Relaxed structures from a DFT study of Ga on Si's site at the Si core of the basal 90° Shockley partial in SiC (P63mc)

They can include metastable forms and reference structures, such as a clean host or a free molecule. Learned potentials proposed many of the starting structures, and made any amorphous part.

The defect in the dipole's cell (C448GaSi447, charge +2, net moment 1 μB), relaxed in r2SCAN:
896
Lattice="19.5304 -20.1947 -1.4829 17.7455 20.1947 1.5496 0 0 12.3107" pbc="T T T"
C 7.008 -2.977 -0.084
Si 5.33 -2.252 -0.102
C 19.094 -17.97 -0.025
Si 20.899 -17.346 -0.03
C 20.979 -15.453 -0.007
C 15.683 -15.421 -0.004
Si 17.464 -14.796 -0.002
Si 22.775 -14.83 -0.002
C 17.497 -12.907 0.017
C 22.812 -12.925 0.022
Si 15.738 -12.269 0.019
Si 21.041 -12.288 0.022
Si 26.388 -12.323 0.045
C 10.43 -10.408 0.025
C 15.736 -10.393 0.035
C 21.051 -10.393 0.039
C 26.398 -10.404 0.05
Si 13.964 -9.771 0.035
Si 19.273 -9.76 0.041
Si 24.618 -9.757 0.047
C 8.648 -7.946 0.005
Si 10.42 -7.35 0.038
C 31.804 -5.316 0.034
Si 6.933 -4.849 -0.033
Si 28.17 -4.603 0.035
C 33.713 -2.806 0.006
C 28.153 -2.619 0.003
Si 31.943 -2.164 -0.002
C 13.942 -7.895 0.052
C 19.251 -7.863 0.058
C 24.614 -7.839 0.059
C 29.972 -7.834 0.051
Si 15.697 -7.254 0.059
Si 21.023 -7.234 0.061
Si 26.396 -7.194 0.061
C 10.412 -5.503 0.061
C 15.647 -5.372 0.082
C 20.973 -5.339 0.079
C 26.378 -5.268 0.07
Si 12.139 -4.814 0.083
Si 17.394 -4.726 0.085
Si 22.741 -4.7 0.084
C 12.085 -2.931 0.13
C 17.283 -2.834 0.106
C 22.637 -2.798 0.107
Si 15.485 -2.217 0.119
Si 20.803 -2.19 0.105
Si 26.203 -2.11 0.088
C 15.263 -0.333 0.146
C 20.605 -0.303 0.121
C 25.764 -0.293 0.121
Si 18.782 0.324 0.117
Si 24.022 0.361 0.126
Si 10.32 -2.405 0.155
Si 13.432 0.279 0.194
C 9.898 -0.572 0.452
C 8.309 -0.557 1.1
C 4.431 -2.874 1.449
Si 7.889 -2.389 1.441
C 2.922 -0.318 1.417
C 29.375 -0.186 1.4
Si 4.755 0.292 1.368
C 4.934 2.182 1.432
Si 6.777 2.765 1.438
Si 18.245 -17.329 1.516
C 23.654 -15.474 1.532
C 18.324 -15.441 1.533
Si 14.837 -14.767 1.539
Si 20.11 -14.812 1.536
Si 7.766 -7.344 1.538
C 7.778 -5.49 1.521
C 30.963 -2.744 1.543
Si 2.708 -2.213 1.454
Si 34.659 -2.188 1.536
Si 29.15 -2.099 1.531
C 34.859 -0.291 1.508
Si 36.676 0.334 1.511
Si 31.389 0.425 1.48
C 31.565 2.29 1.524
Si 33.362 2.894 1.529
Si 28.172 3.042 1.524
C 6.819 4.673 1.494
Si 29.954 5.47 1.547
Si 10.43 10.427 1.543
C 15.797 12.31 1.532
C 21.098 12.286 1.534
Si 17.583 12.931 1.529
Si 22.87 12.891 1.535
Si 12.239 12.967 1.531
C 17.639 14.826 1.509
C 22.906 14.767 1.512
Si 14.092 15.482 1.509
Si 19.432 15.453 1.503
C 19.545 17.351 1.473
Si 17.803 17.995 1.477
C 25.486 -12.95 1.576
C 14.855 -12.891 1.555
C 20.149 -12.914 1.557
Si 13.094 -12.259 1.557
Si 18.384 -12.28 1.558
Si 23.711 -12.301 1.567
C 13.089 -10.398 1.571
C 18.388 -10.393 1.576
C 23.724 -10.395 1.582
Si 11.314 -9.797 1.568
Si 16.615 -9.76 1.577
Si 21.942 -9.759 1.581
Si 27.29 -9.76 1.592
C 11.303 -7.939 1.577
C 16.589 -7.872 1.595
C 21.928 -7.853 1.598
C 27.294 -7.829 1.597
Si 13.055 -7.291 1.592
Si 18.353 -7.242 1.6
Si 23.706 -7.219 1.601
Si 29.078 -7.19 1.588
C 13.02 -5.42 1.618
C 18.298 -5.354 1.619
C 23.669 -5.315 1.618
C 29.087 -5.251 1.576
Si 9.541 -4.913 1.601
Si 14.754 -4.749 1.626
Si 20.056 -4.716 1.622
Si 25.448 -4.66 1.623
Si 30.911 -4.668 1.568
C 19.944 -2.821 1.641
Si 18.131 -2.202 1.645
C 10.513 2.085 1.647
C 15.947 2.202 1.644
C 21.265 2.23 1.633
C 26.457 2.467 1.602
Si 12.307 2.768 1.644
Si 17.707 2.838 1.631
Si 22.997 2.882 1.625
C 12.24 4.67 1.601
C 17.621 4.726 1.604
C 22.93 4.762 1.601
C 28.193 4.88 1.552
Si 8.627 5.282 1.56
Si 14.023 5.329 1.599
Si 19.382 5.367 1.599
Si 24.666 5.444 1.59
C 8.636 7.214 1.554
C 13.994 7.238 1.576
C 19.343 7.258 1.578
C 24.646 7.308 1.576
C 29.958 7.33 1.565
Si 12.205 7.859 1.568
Si 17.559 7.88 1.575
Si 22.869 7.902 1.575
Si 28.183 7.935 1.567
C 12.207 9.774 1.55
C 17.551 9.772 1.556
C 22.857 9.77 1.56
Si 15.776 10.406 1.551
Si 21.088 10.401 1.554
Si 26.397 10.389 1.565
C 9.557 -3.084 1.666
C 14.655 -2.857 1.656
C 25.372 -2.749 1.658
Si 12.869 -2.258 1.678
Si 23.505 -2.166 1.653
C 17.935 -0.316 1.658
C 23.268 -0.278 1.698
Si 16.114 0.31 1.674
Si 21.44 0.342 1.668
Ga 26.49 0.545 1.692
C 12.582 -0.376 1.76
Si 10.707 0.186 1.891
Si 7.491 0.207 2.748
C 5.615 -0.36 2.878
Si 20.899 -17.345 3.048
Si 6.933 -4.849 3.045
C 7.008 -2.977 2.993
Si 5.33 -2.252 2.975
C 32.202 -0.26 3.01
Si 2.067 0.321 2.965
Si 34.029 0.355 3.04
Si 29.015 0.59 2.996
C 7.684 2.104 2.967
C 2.234 2.212 2.987
Si 4.054 2.824 2.979
Si 5.929 5.328 3.034
C 14.969 14.843 3.05
C 20.285 14.809 3.046
Si 22.068 15.425 3.042
Si 16.774 15.464 3.044
C 16.882 17.365 3.021
C 19.094 -17.97 3.052
C 20.979 -15.453 3.071
C 15.688 -15.42 3.074
Si 17.466 -14.796 3.076
Si 22.775 -14.83 3.075
C 17.498 -12.906 3.094
C 22.812 -12.925 3.1
Si 15.739 -12.269 3.097
Si 21.041 -12.288 3.099
Si 26.388 -12.323 3.122
C 10.429 -10.408 3.104
C 15.736 -10.393 3.112
C 21.051 -10.393 3.116
C 26.398 -10.404 3.127
Si 13.964 -9.771 3.113
Si 19.273 -9.76 3.118
Si 24.618 -9.758 3.124
C 8.648 -7.946 3.083
C 13.942 -7.895 3.129
C 19.251 -7.864 3.136
C 24.614 -7.839 3.137
C 29.971 -7.833 3.129
Si 10.42 -7.35 3.115
Si 15.697 -7.254 3.137
Si 21.022 -7.235 3.139
Si 26.397 -7.197 3.139
C 10.412 -5.503 3.139
C 31.805 -5.317 3.107
Si 28.182 -4.617 3.122
C 33.718 -2.808 3.079
C 28.181 -2.654 3.104
Si 31.951 -2.161 3.07
C 34.195 2.242 3.063
C 28.988 2.392 3.078
Si 9.546 2.69 3.138
Si 30.779 2.967 3.076
C 9.528 4.624 3.117
C 14.94 4.709 3.144
C 20.283 4.738 3.142
C 25.554 4.844 3.133
C 30.806 4.823 3.087
Si 11.322 5.293 3.131
Si 16.712 5.353 3.138
Si 22.033 5.387 3.135
Si 27.305 5.484 3.096
C 11.311 7.217 3.109
C 16.674 7.252 3.117
C 21.999 7.27 3.117
C 27.299 7.336 3.104
Si 9.531 7.857 3.093
Si 14.886 7.87 3.112
Si 20.22 7.886 3.114
Si 25.521 7.924 3.112
C 9.537 9.782 3.082
C 14.882 9.772 3.092
C 20.208 9.769 3.096
C 25.512 9.78 3.105
Si 13.105 10.411 3.087
Si 18.438 10.405 3.091
Si 23.737 10.392 3.097
C 13.124 12.327 3.071
C 18.456 12.301 3.071
C 23.738 12.263 3.079
Si 14.918 12.942 3.068
Si 20.233 12.92 3.069
C 15.647 -5.372 3.16
C 20.971 -5.341 3.157
C 26.384 -5.273 3.151
Si 12.139 -4.814 3.161
Si 17.394 -4.726 3.162
Si 22.739 -4.701 3.161
C 12.085 -2.931 3.207
C 17.283 -2.834 3.183
C 22.632 -2.803 3.183
Si 10.32 -2.405 3.233
Si 15.485 -2.218 3.196
Si 20.801 -2.192 3.181
Si 26.28 -2.124 3.205
C 15.264 -0.333 3.222
C 20.598 -0.306 3.196
Si 18.78 0.324 3.193
Si 24.109 0.393 3.234
C 13.251 2.171 3.195
C 18.617 2.215 3.173
C 23.898 2.267 3.17
Si 15.024 2.818 3.178
Si 20.364 2.854 3.166
Si 25.594 2.99 3.157
Si 13.432 0.279 3.271
C 26.076 -0.258 3.397
C 9.897 -0.572 3.529
C 8.308 -0.557 4.178
Si 4.756 0.292 4.445
C 4.431 -2.874 4.527
Si 7.889 -2.389 4.519
Si 2.708 -2.213 4.532
C 2.922 -0.318 4.495
C 29.643 -0.217 4.482
C 4.934 2.182 4.509
Si 6.777 2.765 4.516
C 17.991 19.892 4.532
Si 18.246 -17.329 4.595
C 23.654 -15.474 4.61
C 18.325 -15.441 4.612
Si 14.838 -14.764 4.616
Si 20.111 -14.811 4.614
C 14.857 -12.888 4.633
C 20.149 -12.914 4.634
Si 13.094 -12.26 4.635
Si 18.384 -12.28 4.636
Si 23.712 -12.301 4.644
C 13.089 -10.399 4.648
Si 11.314 -9.797 4.645
Si 7.766 -7.344 4.615
C 7.778 -5.49 4.598
Si 30.924 -4.678 4.648
C 30.995 -2.769 4.625
Si 34.659 -2.189 4.614
Si 29.211 -2.099 4.606
C 34.854 -0.291 4.587
Si 36.675 0.335 4.59
Si 31.444 0.397 4.562
C 31.586 2.28 4.601
Si 33.368 2.893 4.607
Si 28.161 3.048 4.644
C 6.819 4.673 4.571
C 28.182 4.881 4.63
Si 8.627 5.282 4.638
Si 29.95 5.469 4.632
C 8.636 7.214 4.632
C 29.955 7.329 4.643
Si 12.205 7.859 4.646
Si 28.181 7.935 4.645
C 12.207 9.774 4.628
C 17.551 9.772 4.633
C 22.857 9.77 4.638
Si 10.43 10.427 4.62
Si 15.776 10.406 4.628
Si 21.088 10.401 4.632
Si 26.397 10.389 4.643
C 15.797 12.31 4.609
C 21.098 12.286 4.612
Si 17.583 12.931 4.606
Si 22.87 12.891 4.612
Si 12.239 12.966 4.606
C 17.639 14.826 4.586
C 22.906 14.767 4.589
Si 14.093 15.481 4.585
Si 19.432 15.453 4.58
C 19.545 17.351 4.55
Si 17.803 17.995 4.554
C 25.487 -12.95 4.654
C 18.388 -10.393 4.653
C 23.724 -10.395 4.659
Si 16.615 -9.761 4.655
Si 21.942 -9.76 4.659
Si 27.291 -9.76 4.67
C 11.303 -7.939 4.655
C 16.589 -7.873 4.673
C 21.927 -7.855 4.675
C 27.295 -7.83 4.675
Si 13.054 -7.291 4.67
Si 18.353 -7.242 4.677
Si 23.705 -7.221 4.679
Si 29.08 -7.192 4.669
C 13.02 -5.42 4.696
C 18.298 -5.354 4.697
C 23.667 -5.319 4.694
C 29.094 -5.255 4.661
Si 9.541 -4.913 4.679
Si 14.753 -4.749 4.703
Si 20.056 -4.717 4.699
Si 25.445 -4.668 4.699
C 9.556 -3.084 4.744
C 14.655 -2.857 4.733
C 19.942 -2.822 4.718
C 25.364 -2.765 4.726
Si 18.13 -2.202 4.722
Si 23.504 -2.175 4.72
C 17.934 -0.316 4.734
C 23.281 -0.285 4.748
Si 21.442 0.341 4.726
C 10.512 2.085 4.725
C 15.946 2.202 4.721
C 21.267 2.229 4.706
C 26.441 2.394 4.711
Si 12.307 2.768 4.722
Si 17.707 2.838 4.708
Si 22.997 2.884 4.704
C 12.24 4.67 4.679
C 17.62 4.726 4.681
C 22.93 4.763 4.677
Si 14.023 5.329 4.677
Si 19.382 5.367 4.676
Si 24.665 5.444 4.667
C 13.994 7.238 4.654
C 19.342 7.259 4.656
C 24.646 7.308 4.654
Si 17.559 7.88 4.652
Si 22.869 7.902 4.653
Si 12.869 -2.258 4.755
C 12.581 -0.376 4.837
Si 16.113 0.31 4.751
Si 10.707 0.186 4.968
Si 26.663 0.56 4.975
Si 7.491 0.207 5.825
Si 28.826 0.574 5.947
C 5.614 -0.359 5.956
Si 2.067 0.321 6.043
C 7.684 2.104 6.045
C 19.096 -17.97 6.131
Si 20.9 -17.345 6.126
C 20.98 -15.453 6.148
Si 6.933 -4.849 6.123
C 7.008 -2.976 6.071
Si 5.329 -2.252 6.053
C 32.215 -0.268 6.109
Si 34.034 0.354 6.131
C 2.234 2.212 6.065
C 34.198 2.241 6.144
C 29.024 2.409 6.145
Si 4.054 2.824 6.057
Si 30.777 2.965 6.146
Si 5.929 5.328 6.112
C 13.124 12.328 6.148
C 18.455 12.301 6.148
Si 14.918 12.941 6.145
Si 20.232 12.92 6.146
C 14.969 14.842 6.127
C 20.285 14.809 6.124
Si 22.067 15.425 6.119
Si 16.774 15.464 6.122
C 16.882 17.365 6.098
C 15.686 -15.421 6.151
Si 17.465 -14.797 6.154
Si 22.776 -14.83 6.153
C 17.498 -12.906 6.172
C 22.813 -12.925 6.178
Si 15.739 -12.269 6.174
Si 21.042 -12.288 6.177
Si 26.388 -12.323 6.2
C 10.429 -10.408 6.181
C 15.736 -10.393 6.191
C 21.051 -10.393 6.194
C 26.398 -10.404 6.205
Si 13.964 -9.771 6.191
Si 19.273 -9.76 6.196
Si 24.618 -9.758 6.202
C 8.648 -7.946 6.16
C 13.942 -7.896 6.207
C 19.251 -7.863 6.213
C 24.615 -7.839 6.215
C 29.973 -7.835 6.208
Si 10.42 -7.349 6.193
Si 15.697 -7.255 6.215
Si 21.022 -7.235 6.217
Si 26.398 -7.196 6.217
C 10.412 -5.503 6.217
C 15.646 -5.372 6.237
C 20.971 -5.341 6.234
C 26.383 -5.27 6.229
C 31.809 -5.321 6.19
Si 12.139 -4.814 6.238
Si 17.394 -4.727 6.24
Si 22.739 -4.701 6.238
Si 28.176 -4.604 6.194
C 33.725 -2.812 6.16
C 28.167 -2.614 6.167
Si 31.961 -2.166 6.155
C 18.617 2.215 6.249
Si 9.546 2.69 6.216
Si 20.364 2.853 6.242
Si 25.567 2.988 6.233
C 9.529 4.624 6.195
C 14.94 4.709 6.221
C 20.282 4.737 6.218
C 25.549 4.839 6.21
C 30.816 4.827 6.163
Si 11.322 5.293 6.208
Si 16.712 5.353 6.216
Si 22.032 5.387 6.213
Si 27.3 5.482 6.177
C 11.312 7.217 6.186
C 16.674 7.252 6.194
C 21.999 7.27 6.194
C 27.297 7.335 6.183
Si 9.531 7.857 6.171
Si 14.886 7.87 6.189
Si 20.22 7.887 6.191
Si 25.519 7.924 6.189
C 9.537 9.782 6.16
C 14.882 9.772 6.17
C 20.208 9.769 6.174
C 25.512 9.78 6.183
Si 13.105 10.411 6.164
Si 18.437 10.405 6.169
Si 23.737 10.393 6.175
C 23.738 12.263 6.156
C 12.085 -2.931 6.285
C 17.282 -2.834 6.26
C 22.633 -2.801 6.257
Si 10.32 -2.405 6.311
Si 15.484 -2.217 6.273
Si 20.801 -2.191 6.256
Si 26.225 -2.104 6.269
C 15.262 -0.333 6.299
C 20.606 -0.304 6.266
Si 13.431 0.279 6.348
Si 18.782 0.324 6.267
Si 24.045 0.374 6.316
C 13.251 2.171 6.273
C 23.875 2.261 6.252
Si 15.024 2.818 6.255
C 25.839 -0.236 6.418
C 9.897 -0.572 6.607
C 8.308 -0.557 7.256
C 29.541 -0.198 7.527
Si 4.755 0.292 7.523
C 4.431 -2.874 7.604
Si 7.889 -2.389 7.597
Si 2.707 -2.213 7.61
C 2.921 -0.318 7.573
Si 31.404 0.405 7.63
C 4.934 2.182 7.587
Si 6.777 2.765 7.594
C 6.819 4.673 7.649
C 19.546 17.351 7.628
Si 17.804 17.995 7.632
C 17.993 19.892 7.609
Si 18.245 -17.33 7.672
C 23.654 -15.474 7.688
C 18.325 -15.441 7.689
Si 14.836 -14.768 7.693
Si 20.11 -14.812 7.691
C 25.486 -12.95 7.732
C 14.856 -12.891 7.71
C 20.149 -12.914 7.712
Si 13.093 -12.261 7.712
Si 18.384 -12.28 7.714
Si 23.711 -12.301 7.722
C 13.088 -10.4 7.726
C 18.388 -10.393 7.731
C 23.724 -10.395 7.737
Si 11.314 -9.797 7.723
Si 16.615 -9.76 7.733
Si 21.941 -9.76 7.737
Si 27.291 -9.761 7.747
C 11.303 -7.939 7.732
Si 7.766 -7.344 7.693
Si 13.055 -7.291 7.748
Si 29.079 -7.189 7.744
C 7.778 -5.49 7.676
C 29.09 -5.248 7.734
Si 30.919 -4.672 7.724
C 30.984 -2.758 7.699
Si 34.664 -2.189 7.693
Si 29.189 -2.085 7.681
C 34.866 -0.292 7.668
Si 36.679 0.334 7.669
C 31.58 2.282 7.679
Si 33.365 2.891 7.685
Si 28.174 3.034 7.691
C 28.18 4.872 7.707
Si 8.627 5.282 7.715
Si 24.662 5.443 7.745
Si 29.95 5.464 7.705
C 8.636 7.214 7.709
C 13.994 7.238 7.731
C 19.342 7.259 7.733
C 24.645 7.307 7.73
C 29.954 7.326 7.721
Si 12.205 7.858 7.723
Si 17.559 7.88 7.73
Si 22.868 7.902 7.73
Si 28.181 7.935 7.723
C 12.208 9.774 7.705
C 17.551 9.772 7.711
C 22.856 9.77 7.716
Si 10.43 10.426 7.699
Si 15.776 10.406 7.706
Si 21.087 10.401 7.71
Si 26.397 10.39 7.72
C 15.797 12.31 7.687
C 21.098 12.286 7.689
Si 17.583 12.931 7.684
Si 22.87 12.892 7.69
Si 12.241 12.964 7.687
C 17.639 14.826 7.664
C 22.906 14.767 7.667
Si 14.097 15.479 7.665
Si 19.432 15.453 7.658
C 16.589 -7.873 7.751
C 21.927 -7.855 7.753
C 27.296 -7.831 7.752
Si 18.352 -7.242 7.755
Si 23.705 -7.221 7.756
C 13.02 -5.42 7.773
C 18.297 -5.354 7.774
C 23.666 -5.317 7.772
Si 9.541 -4.913 7.757
Si 14.754 -4.749 7.781
Si 20.055 -4.716 7.776
Si 25.445 -4.666 7.775
C 9.557 -3.084 7.821
C 14.655 -2.857 7.811
C 19.941 -2.821 7.793
C 25.359 -2.758 7.805
Si 12.869 -2.258 7.833
Si 18.129 -2.202 7.798
Si 23.49 -2.17 7.804
C 17.932 -0.316 7.808
C 23.237 -0.283 7.843
Si 16.112 0.31 7.827
Si 21.422 0.34 7.816
C 10.513 2.085 7.802
C 15.946 2.202 7.798
C 21.257 2.229 7.787
C 26.441 2.387 7.775
Si 12.307 2.768 7.8
Si 17.706 2.838 7.785
Si 22.986 2.886 7.782
C 12.24 4.67 7.757
C 17.62 4.726 7.759
C 22.925 4.764 7.756
Si 14.023 5.329 7.755
Si 19.381 5.367 7.753
C 12.582 -0.376 7.915
Si 26.547 0.558 7.938
Si 10.707 0.186 8.046
Si 7.491 0.207 8.903
C 5.615 -0.36 9.033
C 7.008 -2.976 9.149
Si 5.33 -2.252 9.131
Si 2.066 0.321 9.123
Si 28.897 0.569 9.067
C 7.684 2.104 9.123
C 2.234 2.212 9.143
Si 4.054 2.824 9.135
C 19.092 -17.97 9.21
Si 20.898 -17.346 9.204
C 20.979 -15.453 9.226
C 15.686 -15.422 9.228
Si 17.464 -14.797 9.231
Si 22.775 -14.83 9.231
C 17.498 -12.907 9.249
C 8.648 -7.946 9.238
Si 6.933 -4.849 9.2
C 33.722 -2.811 9.236
C 28.169 -2.625 9.246
Si 31.957 -2.161 9.228
C 32.212 -0.264 9.17
Si 34.027 0.353 9.199
C 34.198 2.24 9.22
C 28.999 2.395 9.223
Si 30.774 2.959 9.223
C 30.808 4.821 9.24
Si 5.929 5.328 9.19
Si 9.531 7.857 9.249
C 9.537 9.781 9.238
C 14.883 9.771 9.248
Si 13.105 10.41 9.242
Si 18.437 10.405 9.246
C 13.125 12.326 9.227
C 18.455 12.301 9.226
C 23.738 12.263 9.234
Si 14.919 12.941 9.224
Si 20.232 12.921 9.224
C 14.971 14.841 9.206
C 20.285 14.81 9.202
Si 22.067 15.425 9.197
Si 16.775 15.463 9.2
C 16.885 17.364 9.177
C 22.812 -12.925 9.256
Si 15.738 -12.269 9.251
Si 21.041 -12.289 9.255
Si 26.388 -12.323 9.278
C 10.429 -10.408 9.258
C 15.736 -10.393 9.268
C 21.051 -10.394 9.272
C 26.398 -10.404 9.283
Si 13.964 -9.771 9.268
Si 19.272 -9.76 9.274
Si 24.618 -9.758 9.28
C 13.942 -7.895 9.284
C 19.25 -7.864 9.291
C 24.614 -7.839 9.292
C 29.972 -7.833 9.285
Si 10.42 -7.35 9.271
Si 15.697 -7.254 9.292
Si 21.021 -7.235 9.294
Si 26.398 -7.197 9.293
C 10.412 -5.503 9.294
C 15.647 -5.372 9.315
C 20.969 -5.342 9.312
C 26.384 -5.275 9.302
C 31.807 -5.319 9.265
Si 12.139 -4.814 9.316
Si 17.394 -4.726 9.318
Si 22.735 -4.704 9.315
Si 28.177 -4.606 9.272
C 17.284 -2.833 9.338
C 22.622 -2.807 9.334
Si 20.793 -2.191 9.334
Si 26.243 -2.112 9.341
C 20.579 -0.306 9.345
Si 18.771 0.324 9.346
C 18.612 2.215 9.327
C 23.876 2.265 9.324
Si 9.546 2.69 9.293
Si 15.024 2.817 9.333
Si 20.358 2.855 9.321
Si 25.569 2.986 9.32
C 9.529 4.624 9.272
C 14.94 4.709 9.299
C 20.28 4.739 9.296
C 25.55 4.838 9.281
Si 11.322 5.292 9.286
Si 16.712 5.353 9.294
Si 22.03 5.388 9.291
Si 27.3 5.482 9.252
C 11.312 7.216 9.264
C 16.674 7.251 9.272
C 21.998 7.271 9.272
C 27.296 7.335 9.259
Si 14.886 7.87 9.267
Si 20.219 7.887 9.269
Si 25.519 7.925 9.265
C 20.207 9.769 9.251
C 25.512 9.78 9.26
Si 23.736 10.393 9.252
C 12.085 -2.931 9.363
Si 10.32 -2.405 9.388
Si 15.485 -2.217 9.351
C 15.265 -0.332 9.378
Si 13.432 0.279 9.426
Si 24.048 0.385 9.382
C 13.251 2.171 9.351
C 25.924 -0.225 9.466
C 9.898 -0.572 9.685
C 8.308 -0.557 10.333
C 29.609 -0.208 10.603
Si 4.756 0.292 10.601
C 4.431 -2.874 10.682
Si 7.889 -2.389 10.674
Si 2.708 -2.213 10.687
C 2.923 -0.318 10.651
C 34.845 -0.29 10.749
Si 36.67 0.335 10.749
Si 31.406 0.396 10.697
C 4.934 2.182 10.665
Si 6.777 2.765 10.671
C 6.819 4.673 10.727
C 17.639 14.826 10.743
C 22.906 14.767 10.745
Si 14.095 15.48 10.742
Si 19.432 15.453 10.736
C 19.545 17.351 10.707
Si 17.803 17.995 10.711
C 17.99 19.892 10.691
Si 18.242 -17.33 10.751
C 23.654 -15.474 10.766
C 18.322 -15.441 10.767
Si 14.836 -14.766 10.769
Si 20.109 -14.812 10.769
C 25.486 -12.95 10.809
C 14.857 -12.889 10.787
C 20.148 -12.914 10.79
Si 13.095 -12.259 10.789
Si 18.383 -12.28 10.791
Si 23.711 -12.301 10.8
C 13.089 -10.399 10.803
C 18.388 -10.393 10.809
C 23.724 -10.395 10.815
Si 11.314 -9.797 10.8
Si 16.614 -9.761 10.811
Si 21.941 -9.76 10.815
Si 27.29 -9.76 10.825
C 11.303 -7.939 10.81
C 16.589 -7.873 10.829
C 21.926 -7.856 10.83
C 27.294 -7.829 10.83
Si 7.766 -7.344 10.771
Si 13.055 -7.291 10.825
Si 18.353 -7.242 10.833
Si 23.704 -7.222 10.834
Si 29.078 -7.189 10.822
C 7.778 -5.49 10.754
C 23.663 -5.321 10.849
C 29.089 -5.25 10.812
Si 9.541 -4.913 10.834
Si 25.44 -4.671 10.844
Si 30.919 -4.674 10.801
C 30.986 -2.765 10.776
Si 34.655 -2.189 10.771
Si 29.199 -2.084 10.755
C 31.581 2.278 10.752
Si 33.362 2.89 10.759
Si 28.157 3.044 10.778
C 12.24 4.67 10.834
C 17.62 4.726 10.838
C 22.926 4.764 10.832
C 28.179 4.879 10.782
Si 8.627 5.282 10.793
Si 14.023 5.329 10.832
Si 19.381 5.367 10.833
Si 24.662 5.447 10.82
Si 29.949 5.466 10.783
C 8.636 7.214 10.787
C 13.994 7.238 10.809
C 19.342 7.259 10.812
C 24.645 7.31 10.805
C 29.955 7.328 10.798
Si 12.205 7.859 10.801
Si 17.559 7.88 10.808
Si 22.868 7.902 10.807
Si 28.181 7.934 10.8
C 12.207 9.774 10.783
C 17.551 9.772 10.789
C 22.856 9.771 10.793
Si 10.43 10.427 10.776
Si 15.776 10.406 10.784
Si 21.087 10.401 10.787
Si 26.397 10.389 10.798
C 15.797 12.31 10.766
C 21.098 12.286 10.767
Si 17.583 12.931 10.762
Si 22.87 12.891 10.768
Si 12.24 12.965 10.763
C 13.02 -5.42 10.851
C 18.298 -5.354 10.853
Si 14.754 -4.749 10.859
Si 20.056 -4.716 10.856
C 9.557 -3.084 10.899
C 14.655 -2.857 10.889
C 19.943 -2.82 10.875
C 25.35 -2.775 10.859
Si 12.869 -2.258 10.911
Si 18.13 -2.201 10.879
Si 23.489 -2.173 10.871
C 17.933 -0.315 10.892
C 23.219 -0.287 10.892
Si 16.113 0.31 10.908
Si 21.415 0.341 10.879
C 10.513 2.085 10.88
C 15.946 2.202 10.877
C 21.257 2.23 10.861
C 26.428 2.4 10.853
Si 12.307 2.768 10.877
Si 17.706 2.838 10.864
Si 22.988 2.885 10.862
C 12.582 -0.376 10.993
Si 10.707 0.186 11.123
Si 26.603 0.556 11.06
Si 7.491 0.207 11.981
C 5.615 -0.36 12.111
Si 28.774 0.577 12.054
Si 2.067 0.321 12.198
C 7.684 2.104 12.201
C 2.234 2.212 12.22
Si 4.054 2.824 12.212
C 32.169 -0.263 12.267
Si 34.015 0.356 12.288
C 34.19 2.241 12.3
C 29.012 2.403 12.287
Si 30.766 2.962 12.289
C 30.813 4.825 12.315
Si 5.929 5.328 12.267
Si 27.302 5.482 12.332
C 11.312 7.217 12.342
C 16.674 7.252 12.35
C 27.298 7.335 12.338
Si 9.531 7.857 12.326
Si 14.886 7.87 12.345
Si 20.22 7.887 12.347
Si 25.52 7.923 12.344
C 9.537 9.782 12.315
C 14.882 9.772 12.326
C 20.208 9.769 12.329
C 25.512 9.779 12.338
Si 13.105 10.411 12.32
Si 18.437 10.405 12.324
Si 23.737 10.392 12.33
C 13.124 12.328 12.305
C 18.456 12.301 12.304
C 23.738 12.263 12.312
Si 14.918 12.942 12.302
Si 20.233 12.921 12.302
C 14.968 14.843 12.284
C 20.285 14.809 12.28
Si 22.068 15.425 12.275
Si 16.773 15.465 12.278
C 16.88 17.366 12.256
C 13.251 2.171 12.429
C 18.616 2.215 12.407
C 23.877 2.259 12.4
Si 9.546 2.69 12.371
Si 15.024 2.818 12.411
Si 20.364 2.853 12.4
Si 25.569 3.002 12.385
C 9.529 4.624 12.35
C 14.94 4.709 12.377
C 20.283 4.737 12.375
C 25.545 4.852 12.356
Si 11.322 5.293 12.364
Si 16.712 5.353 12.372
Si 22.033 5.387 12.37
C 22 7.27 12.35
C 17.992 19.891 13.765
